Relaxed structures from a DFT study of As on C's site next to Be on C's site in C (Fd-3m)

They can include metastable forms, forms that only their symmetry keeps from distorting, and reference structures, such as a clean host or a free molecule. Many lattices were held, and may come from another functional. Learned potentials proposed many of the starting structures, and made any amorphous part.

A supercell with the defect (1 As, 1 Be and 214 C atoms, charge -1), relaxed in r2SCAN:
216
Lattice="0 0 10.6793 0 -10.6793 0 10.6793 0 0" pbc="T T T"
Be 2.438 -5.108 0.231
C 0.319 -2.989 0.335
C 0.444 -10.232 0.441
C 4.01 -10.231 0.443
C 7.562 -10.232 0.443
C 2.227 -8.457 0.443
C 5.799 -8.469 0.446
C 9.333 -8.468 0.44
C 0.428 -6.702 0.425
C 7.562 -6.68 0.443
C 5.787 -4.897 0.443
C 9.334 -4.896 0.443
C 4.032 -3.098 0.425
C 7.562 -3.114 0.441
C 2.227 -1.324 0.443
C 5.798 -1.323 0.44
C 9.317 -1.308 0.443
C 4.037 -6.707 0.467
C 6.68 -9.35 1.333
C 3.118 -9.345 1.334
C 10.232 -9.347 1.333
C 1.337 -7.57 1.333
C 4.922 -7.592 1.331
C 8.441 -7.581 1.335
C 6.675 -5.788 1.334
C 10.195 -5.826 1.345
As 1.395 -4.066 1.274
C 4.9 -4.007 1.333
C 8.448 -4.006 1.333
C 3.156 -2.186 1.345
C 6.677 -2.222 1.333
C 10.195 -2.185 1.32
C 1.336 -0.439 1.333
C 4.911 -0.431 1.335
C 8.443 -0.433 1.331
C 3.211 -5.88 1.412
C 2.228 -10.232 2.226
C 5.793 -10.231 2.225
C 9.343 -10.234 2.224
C 0.446 -8.459 2.223
C 4.012 -8.463 2.228
C 7.561 -8.463 2.225
C 2.245 -6.702 2.242
C 5.794 -6.682 2.228
C 9.319 -6.702 2.224
C 4.032 -4.914 2.242
C 7.562 -4.898 2.226
C 5.789 -3.116 2.223
C 9.334 -3.116 2.224
C 0.446 -1.325 2.224
C 4.032 -1.31 2.224
C 7.564 -1.333 2.224
C 2.334 -2.989 2.35
C 0.319 -5.004 2.35
C 1.336 -9.347 3.117
C 4.9 -9.347 3.117
C 8.454 -9.348 3.115
C 3.114 -7.586 3.133
C 6.677 -7.57 3.117
C 10.231 -7.577 3.118
C 4.916 -5.784 3.133
C 8.444 -5.792 3.12
C 6.677 -4.006 3.117
C 4.907 -2.221 3.118
C 8.453 -2.225 3.115
C 3.122 -0.434 3.12
C 6.678 -0.445 3.115
C 10.234 -0.443 3.115
C 1.325 -5.826 3.154
C 3.156 -3.995 3.153
C 10.195 -4.02 3.154
C 1.35 -2.185 3.154
C 0.446 -10.234 4.006
C 4.011 -10.232 4.008
C 7.566 -10.236 4.004
C 2.229 -8.468 4.016
C 5.786 -8.456 4.006
C 9.343 -8.461 4.006
C 0.446 -6.702 4.03
C 4.01 -6.68 4.01
C 7.562 -6.68 4.008
C 2.227 -4.896 4.015
C 5.798 -4.899 4.016
C 9.317 -4.897 4.032
C 0.446 -3.116 4.015
C 4.032 -3.115 4.03
C 7.564 -3.116 4.006
C 2.227 -1.308 4.032
C 5.791 -1.333 4.006
C 9.346 -1.336 4.003
C 3.118 -9.349 4.9
C 6.676 -9.346 4.895
C 10.234 -9.348 4.895
C 1.334 -7.581 4.908
C 4.897 -7.567 4.897
C 8.454 -7.568 4.895
C 3.119 -5.788 4.899
C 6.679 -5.787 4.9
C 10.229 -5.792 4.905
C 1.336 -4.006 4.901
C 4.911 -4.004 4.908
C 8.443 -4.008 4.906
C 3.122 -2.22 4.905
C 6.678 -2.224 4.895
C 10.234 -2.225 4.896
C 1.339 -0.433 4.906
C 4.899 -0.444 4.895
C 8.456 -0.446 4.893
C 2.227 -10.232 5.787
C 5.787 -10.234 5.784
C 9.345 -10.236 5.782
C 0.445 -8.463 5.788
C 4.008 -8.456 5.785
C 7.565 -8.457 5.784
C 2.226 -6.68 5.787
C 5.786 -6.677 5.785
C 9.341 -6.68 5.787
C 0.444 -4.898 5.787
C 4.01 -4.896 5.787
C 7.562 -4.897 5.787
C 2.228 -3.114 5.787
C 5.793 -3.115 5.788
C 9.343 -3.116 5.785
C 0.446 -1.333 5.785
C 4.011 -1.331 5.787
C 7.566 -1.335 5.782
C 1.336 -9.35 6.669
C 4.897 -9.344 6.675
C 8.454 -9.346 6.673
C 3.117 -7.569 6.673
C 6.674 -7.566 6.675
C 10.232 -7.57 6.672
C 1.335 -5.788 6.674
C 4.899 -5.787 6.673
C 8.448 -5.787 6.67
C 3.118 -4.005 6.674
C 6.68 -4.006 6.669
C 10.232 -4.006 6.672
C 1.336 -2.222 6.672
C 4.9 -2.222 6.672
C 8.454 -2.224 6.671
C 3.118 -0.439 6.67
C 6.676 -0.445 6.673
C 10.234 -0.445 6.671
C 0.445 -10.231 7.555
C 4.008 -10.233 7.563
C 7.565 -10.234 7.562
C 2.223 -8.468 7.55
C 5.785 -8.455 7.564
C 9.343 -8.456 7.562
C 0.442 -6.682 7.555
C 4.006 -6.675 7.563
C 7.564 -6.677 7.563
C 2.227 -4.897 7.562
C 5.799 -4.893 7.55
C 9.333 -4.899 7.551
C 0.446 -3.116 7.56
C 4.012 -3.111 7.555
C 7.561 -3.115 7.556
C 2.229 -1.323 7.551
C 5.786 -1.334 7.562
C 9.343 -1.334 7.558
C 3.117 -9.346 8.45
C 10.232 -9.347 8.449
C 1.339 -7.592 8.427
C 3.117 -5.786 8.446
C 6.676 -5.787 8.45
C 10.216 -5.784 8.433
C 1.337 -4.007 8.449
C 4.922 -4.009 8.427
C 8.441 -4.004 8.438
C 3.114 -2.206 8.433
C 6.677 -2.222 8.449
C 10.231 -2.221 8.441
C 1.334 -0.431 8.438
C 6.674 -9.344 8.452
C 4.894 -7.564 8.454
C 8.452 -7.567 8.452
C 4.897 -0.442 8.452
C 8.454 -0.444 8.45
C 2.226 -10.231 9.339
C 5.786 -10.233 9.341
C 9.341 -10.232 9.338
C 0.442 -8.463 9.337
C 4.006 -8.456 9.343
C 7.564 -8.456 9.341
C 2.202 -6.707 9.312
C 5.786 -6.675 9.343
C 9.339 -6.679 9.339
C 0.428 -4.914 9.316
C 4.037 -4.872 9.312
C 7.562 -4.896 9.339
C 2.245 -3.098 9.316
C 5.794 -3.112 9.337
C 9.319 -3.115 9.317
C 0.446 -1.309 9.317
C 4.01 -1.329 9.339
C 7.562 -1.331 9.338
C 1.258 -5.88 10.138
C 3.211 -3.927 10.138
C 1.335 -9.345 10.231
C 4.899 -9.346 10.232
C 8.448 -9.349 10.231
C 3.117 -7.572 10.232
C 6.676 -7.569 10.232
C 10.216 -7.586 10.235
C 4.903 -5.786 10.232
C 8.45 -5.788 10.23
C 6.675 -4.005 10.231
C 10.195 -3.995 10.193
C 1.325 -2.186 10.193
C 4.916 -2.207 10.235
C 8.444 -2.219 10.226
C 3.119 -0.44 10.23
C 6.679 -0.439 10.231
C 10.229 -0.434 10.226
